DFT results

1. V on Ru's site in amorphous Ru50Ta50, mean over sites: r²SCAN (remark: this method missed its lab check; a learned potential made the glass; only 1 site gave a value; sites were chosen for an easy hop of the host's atom) vacancy-assisted diffusion activation energy measured from the Ru self-diffusion value (difference of migration barriers, less the binding to the vacancy) 0.02 eV